We ran DFT (r2SCAN) on the silicon vacancy on the (110)-oriented surface of C11b-structured WSi2 terminated by both Si and W atoms (ideal cut) (remark: not checked against measurements; this ideal face wouldn't be stable in equilibrium; may not be converged with the cell's size) and found that its E_f,eff (300 °C, stoichiometric bulk reference) is 1.36 eV.

When the elementary step AlI3* → AlI2* + I* on CoAl(110) (Al/Co termination, Cl precoverage 6.6 nm⁻²) (0.91 nm² cell) is calculated with optB88-vdW//rev-vdW-DF2 (remark: the same calculation in rev-vdW-DF2 missed its lab check on clean surfaces' barriers; the saddle has no imaginary mode on a rigid slab; the layer rearranges into a higher form than its reference, and a lower one may exist; it binds differently on the clean surface), the ΔΔE_TS (covered − clean, each vs. gas phase) is 2.53 eV.

We ran harmonic transition-state theory on rev-vdW-DF2 on the reaction CH3C(CH2)O* → CH3C(CH)O* + H* on W(110) (remark: this method missed its lab check on barriers) and found that its log10 of the forward rate constant in s⁻¹ at 200 °C is 9.8, its log10 of the forward rate constant in s⁻¹ at 300 °C is 10.4, its log10 of the forward rate constant in s⁻¹ at 400 °C is 10.9 and its log10 of the reverse rate coefficient in s⁻¹ per surface site at 300 °C, for unit coverages of the reacting species is 4.3.

When an Ru atom inserted into amorphous GeO2 (charge +1, mean over cells' lowest sites) is calculated with DFT (r2SCAN) (remark: this method missed its lab check; a learned potential made the glass), the nearest-neighbour distance from Ru is 1.96 Å.

We ran PBEsol ΔSCF on r2SCAN+rVV10 geometries on a surface Si atom (bonded to H and 3 O; 1.4 Å below the adsorbate-free surface's top heavy atom) beside reacted SiH3(NMe2) (split into C2H8NSi (on O) and H (on Si)) on dried a-SiO2 with strained, exposed Si atoms and 1.4 free OH groups per nm² (coverage 0.69 per nm²) (remark: its lab check passed, but had no case like this; one small patch, and a learned potential made the glass; the surface is metastable, as it has a lower form; other products may be lower) and found that its BE(Si 2p3/2) relative to E_vac of the surface prior to adsorption (single-line experimental calibration) is 108.22 eV and its ΔEB(Si 2p3/2) relative to the substrate line is -0.35 eV.

When the Si vacancy near the interface of a SiO2 layer on 4H-SiC(11-20) (3.8 Å into the 4H-SiC from interface 1, at a site bonded to 4 C) is calculated with TASK (remark: one site in one model; shallow levels aren't counted; the defect moves or rebonds away from this site), the stable charge state q at EF = EV (4H-SiC) is 2 e and the q(EF = EC), 4H-SiC is -3 e.

When Ga on Ge's site next to interstitial H in rutile GeO2 (P42/mnm) (charge 0, atom: Ga with 6 O at 1.88 to 2.06 Å, part of the defect) is calculated with DFT (r2SCAN), the ground-state partial charge on gallium from Bader analysis is 2.04 e.

When O trapped at a vacancy of N in Ta5N6 (P63/mcm) (O next to 5 Ta and 1 N, including the vacancy's formation, O taken from O2 gas, removed N referred to the pure element) is calculated with PBEsol on rescaled r2SCAN geometries (remark: not checked against measurements; the real crystal is probably full of vacancies, unlike this ideal one), the solution energy without ZPE correction is -1.00 eV and the solution energy E_sol with r²SCAN ZPE is -0.97 eV.

When an interstitial metal atom, Bi, in a-SiN:H with hydrogen concentration of 20 at.% (charge 0, mean over cells) is calculated with DFT (r2SCAN) (remark: the glass is a bond-switching model; charge or spin leaves the guest in some cells; an electronic state is unsure), the QTAIM charge of Bi at the transition state of migration is 0.42 e, the saddle-point net spin moment for migration is 1 Bohr magnetons, the minimum Bi–neighbour separation at the saddle point of the migration path is 2.25 Å and the saddle-point strain energy of the amorphous network during migration is 3.35 eV.

When the reaction Al(N(CH3)2)(iPr-amd)* → Al(N(CH3)2)* + iPr-amd* on Al-terminated Ni2Al3(10-11) (iPr-amd: N,N'-diisopropylacetamidinate) is calculated with RPBE//rev-vdW-DF2 (remark: a much lower path may exist; DFT didn't follow the whole path), the ETS − EIS, with the adsorbed reactant as initial state is 1.24 eV.

When the reaction Hf(CpH)Cl2* → HfCl2* + CpH* on Hf/N-terminated HfN(100) is calculated with RPBE//rev-vdW-DF2 (remark: only an estimate, as no saddle converged), the ETS − EIS, with the adsorbed reactant as initial state is 1.28 eV.

When one N atom replacing one O atom in amorphous In-Zn oxide (In:Zn atomic ratio 5:1) (at an O site originally bonded to In at 2.05 Å, In at 2.09 Å, In at 2.09 Å) is calculated with DFT (r2SCAN) (remark: a learned potential made the glass; not checked against measurements, and a related check on crystals missed; a single hole may be bound too weakly; one site in one model; may include the glass's own relaxation; in a larger cell the conduction band may take its electrons; includes a lasting rearrangement of the glass), the U_eff is -0.76 eV.

We ran DFT (PBEsol) on antipolar orthorhombic (Pbca) HfO2 with N on 1.56% of the anion sites and H on 1.56% of the anion sites (stress-free, Hf32O62NH cell) (remark: not checked against measurements) and found that its E − E_Pca2_1 is -15.5 meV per formula unit.

We ran PBEsol ΔSCF on r2SCAN geometries on substitutional silicon adjacent to substitutional bismuth in diamond-cubic germanium (Fd-3m) (at the measured lattice, charge +1, atom: Si with 3 Ge at 2.39 Å and 1 Bi at 2.64 Å, part of the defect) (remark: such values missed their lab check; one k-point can split like atoms by about 0.3 eV; the frozen core may make Si's shifts 10 to 20% too large) and found that its Si 2p binding energy minus that of silicon substituting for germanium in charge state 0 is 0.31 eV.

When the reaction Se-Se + CH3OH → Se-OCH3 + H-Se of one molecule with one Se-Se bond in non-crystalline GeSe2 (at one 2.34 Å bond picked as typical, with the attacked Se bonded to 1 Se and 1 Ge, and the leaving Se to 1 Se and 1 Ge at an angle of 98° to the bond) is calculated with r2SCAN on r2SCAN+rVV10 geometries (remark: the same calculation in r2SCAN+rVV10 missed its lab check on reaction energies; a learned potential made the glass; counted from a lower form of the glass), the net reaction energy E_rxn (reference: molecule in vacuum and empty glass matrix, negative values favorable) is 1.36 eV.

When *HCHO → *HCO + *H over Ir(100) is calculated with harmonic transition-state theory on rev-vdW-DF2 (remark: this method missed its lab check on barriers), the log10 of the forward rate constant in s⁻¹ at 200 °C is 13.0, the log10 of the forward rate constant in s⁻¹ at 300 °C is 13.1, the log10 of the forward rate constant in s⁻¹ at 400 °C is 13.1, the log10 of the reverse rate coefficient in s⁻¹ per surface site at 300 °C, for unit coverages of the reacting species is 5.9 and the log10 of the fraction of gas-phase collisions with the surface that lead to reaction at 300 °C is 0.0.

We ran DFT (r2SCAN) on a missing gallium atom adjacent to fluorine at the oxygen position in β-gallium oxide (on the Ga site with 4 O neighbours at a mean 1.84 Å and the O site with 3 Ga neighbours at a mean 1.91 Å, net spin 1 μB at charge -1 and 0 μB at charge -2, in a metastable form at charge -1) (remark: such values missed their lab check) and found that its effective phonon frequency ħΩ for charge state -1 in the -1/-2 configuration coordinate diagram is 30 meV, its relaxation energy in charge state -2, from the equilibrium geometry of charge state -1 is 1.04 eV, its S (q = -2, from the q = -1 geometry) is 22, its effective phonon frequency ħΩ for charge state -2 in the -1/-2 configuration coordinate diagram is 40 meV and its free-to-bound emission linewidth at 0 K (electron capture in charge state -1) is 0.57 eV.

When a missing oxygen atom adjacent to silicon at the hafnium position in hafnium oxide (Pca2_1) (charge +1, spin 1/2, on the O site with 4 Hf at a mean 2.18 Å, about C1 symmetry, nucleus: Si with 5 O at 1.74 to 1.86 Å, part of the defect, 3.77 Å from the atom with the most spin) is calculated with r2SCAN on HSE06 geometries (remark: the electron may be partly the host's own), the local spin population from Voronoi analysis is 0.001 electrons.

We ran ωB97X-D3(BJ) on the transition state of the gas-phase abstraction Si(CH3)3(N(CH3)2) + NH2 → Si(CH3)3(N(CH2)(CH3)) + NH3 (doublet path) and found that its absolute frequency of the imaginary mode is 1050 1/cm, its Hirshfeld partial charge summed over the first reactant's atoms is 0.10 e and its total spin population on the atoms of the first reactant is 0.40.

We ran hybrid DFT (HSE06) on erbium at the strontium position in ferroelectric strontium bismuth tantalate (remark: a further charge may be stable; this method missed its lab check) and found that its maximum stable charge state, q_max is 1 e and its lowest stable defect charge state is 0.00 e.

We ran finite-field PBEsol on those unreacted O-H bonds that were held in place (16 per cell) around the step O-H* + O-Hf(OH)3* → (O)2Hf(OH)2* + H2O (earlier: HfCl4 binds at O-H and loses Cl as HCl, then H2O replaces the grafted group's Cl with OH, releasing HCl (three times)) on OH-terminated α-Al2O3(0001) with 15.3 bridging OH nm⁻² (1.4 nm² cell) (remark: not checked against measurements; the product may have lower forms; each bond is taken as a local mode) and found that its total integrated IR intensity of their stretching bands after the step (out-of-plane polarization) is 104 km/mol.

When CH2NH* dissociation into CH2* and NH* on the Al/Ru-terminated RuAl(110) surface is calculated with rev-vdW-DF2 (remark: this method missed its lab check), the ETS − EIS, with the adsorbed reactant as initial state is 1.16 eV and the transition-state energy relative to the gas-phase reactant is -0.77 eV.

When Al(C2H5)3I(ads) → Al(C2H5)3(ads) + I(ads) on Al/Cu-terminated η2-CuAl(001) in the b < c < a axis setting is calculated with r2SCAN+rVV10//rev-vdW-DF2 (remark: the same calculation in rev-vdW-DF2 missed its lab check; only an estimate, as no saddle converged), the ETS − EIS, with the adsorbed reactant as initial state is 0.69 eV.

When an O atom (bonded to 3 In and 1 Zn; 2.92 Å from the defect) at an O vacancy holding one H (charge -1; as H on metal; the missing O was bonded to 1 In and 2 Ga; nearest metals Ga at 1.9 Å, Ga at 2.0 Å, In at 2.3 Å, In at 3.0 Å and Zn at 3.5 Å) in amorphous indium gallium zinc oxide with an atomic ratio of In:Ga:Zn = 2:1:1 is calculated with LAK on r2SCAN geometries (remark: such values missed their lab check; a learned potential made the glass; it may ionize in a larger cell; metals trap two of the electrons, and in HSE06 such forms are almost never as stable as charge +1), the C_Q (e²qQ/h) of ¹⁷O is 1.27 MHz.

When the reaction CC(O)O* → CO2* + C* on Pt(111) is calculated with RPBE//rev-vdW-DF2, the ETS − EIS, with the adsorbed reactant as initial state is 0.25 eV.

We ran LAK with a full core hole on r2SCAN geometries on an O atom (neighbours Zn at 1.94 Å (which has 4 O), Zn at 1.95 Å (4 O), Zn at 2.02 Å (4 O), In at 2.23 Å (6 O); 3.99 Å from the defect) at an O vacancy (charge 0; the missing O was bonded to 2 In and 2 Zn; nearest metals In at 1.2 Å, Zn at 2.0 Å, In at 2.5 Å, Zn at 2.7 Å and Zn at 3.6 Å) in a-In-Zn-O (cation ratio In:Zn = 1:5) (1 eV broadening, energy scale calibrated to ZnO's measured peak) (remark: such values missed their lab check; a learned potential made the glass) and found that its oxygen K-edge photoabsorption onset (defined by σ reaching 0.25 Mb) is 532.08 eV, its normalized first moment of the O K-edge XAS spectrum over 528–548 eV is 538.41 eV, its O K-edge XANES peak energy (peak 1 of 3) is 534.8 eV, its E_peak (O K-edge XAS, 2nd of 3 peaks) is 537.3 eV and its E_peak (O K-edge absorption, peak 3 of 3) is 544.5 eV.

When MoH2Cp2 adsorbed on Mo(321) precovered with 10.8 NH per nm² (1.67 nm² cell) is calculated with optB88-vdW//rev-vdW-DF2 (remark: the same calculation in rev-vdW-DF2 missed its lab check on clean surfaces; a pose with a barely broken bond is lower; an adsorbed state may be short-lived), the chemisorption or physisorption energy (negative if bound) is -0.64 eV.

When Al on B's site in h-BN (P63/mmc) (net spin 1 μB at charge -1 and 0 μB at charge -2) is calculated with DFT (r2SCAN) (remark: one charge is never the lowest (negative U); such values missed their lab check), the relaxation energy in charge state -1, from the equilibrium geometry of charge state -2 is 1.04 eV, the S (q = -1, from the q = -2 geometry) is 23, the effective phonon frequency ħΩ for charge state -1 in the -1/-2 configuration coordinate diagram is 41 meV, the relaxation energy in charge state -2, from the equilibrium geometry of charge state -1 is 0.93 eV, the S (q = -2, from the q = -1 geometry) is 18 and the effective phonon frequency ħΩ for charge state -2 in the -1/-2 configuration coordinate diagram is 46 meV.

When a Zn atom (bonded to 5 O; to 4 O without the defect; 3.54 Å from the defect) at interstitial H (charge -1; as H on metal; nearest metals Ga at 1.6 Å, Zn at 2.1 Å, Ga at 2.9 Å, Zn at 3.0 Å and Zn at 3.3 Å) in a-Ga-Zn-O (cation ratio Ga:Zn = 1:1) is calculated with HSE06 on r2SCAN geometries (remark: such values missed their lab check; a learned potential made the glass; usually not the lowest form at this charge), the ⁶⁷Zn C_Q is 14.9 MHz.

We ran ωB97M-V//r2SCAN+rVV10 on the reaction Mn(C2H5)2* → Mn vacancy + Mn(C2H5)2(g) at a top Mn atom (originally bonded to 5 Cl) on MnCl2 (10-14) (1.58 nm² cell) (remark: not checked against measurements; a state may be metastable) and found that its ΔE_des of the etch product is 2.34 eV.

We ran HSE06-D3(BJ)//r2SCAN+rVV10 on the etch step (*N)2(*NH)SiF + HF(g) → (*N)(*NH)SiF2 + *NH (HF breaking the Si-N back bond (to *N)) on Si3N4 (amorphous, surface F: 4.3 nm⁻², surface NH: 4.3 nm⁻²) (at the Si that starts bonded to F at 1.59, N at 1.69, N at 1.80 and N at 1.84 Å, whose 1.80 Å bond breaks, 1.16 nm² cell) (remark: not checked against measurements; one patch of a glass that a learned potential made; one site of one small amorphous model; the surface is metastable, as it has a lower form) and found that its energy change on adsorption of the intact reactant (negative if bound) is -0.47 eV and its reaction energy at the most favourable site found (product relative to separated reactants) is -2.17 eV.

When the ligand transfer F* + TiBr4 → Br* + TiFBr3, which hands Br to a top La atom (originally bonded to 9 F) on LaF3 (0001) (1.33 nm² cell) is calculated with r2SCAN+rVV10 (remark: other bonds change too; the saddle may be that of another motion), the zero-point correction to the activation barrier from the adsorbed state is 0.00 eV and the ΔZPE of the transition state relative to the separated reactants is 0.02 eV.